First-principles data

HSE06 run on Cl added to a Si dangling bond backed by two C and one N, near the interface between nitrided SiO2 and the (11-20) face of 4H-SiC, 4H-SiC side, 0.7 Å from interface no. 2 (remark: one site in one model; the site was built around H, so may be tight; a lower structure may be missing; not checked against measurements) finished: binding energy of Cl relative to a free Cl atom (positive if bound), charge state 0 before and after binding = 3.86 eV, binding energy of Cl relative to the gas-phase atom (Fermi energy at the valence-band maximum of 4H-SiC, positive if favourable) = 2.46 eV, E_b vs. free Cl atom (E_F = E_v + E_g/2 in 4H-SiC, > 0 if bound) = 3.86 eV, Cl binding energy E_b (free-atom reference, positive if bound, E_F at the 4H-SiC CBM) = 3.49 eV
r2SCAN run on DB_As + Cl (As back-bonded to 2 Ga and 1 In) near the Al2O3/In0.5Ga0.5As(110) interface, 1.0 Å into the In0.5Ga0.5As from interface 2, lower (110) face of In0.5Ga0.5As against Al2O3 (remark: one site in one model; the site was built around H, so may be tight; a lower structure may be missing; the passivant doesn't stay bonded at the defect; the defect moves or rebonds away from this site; not checked against measurements) finished: binding energy of Cl relative to a free Cl atom (positive if bound), charge state -1 before and after binding = 0.49 eV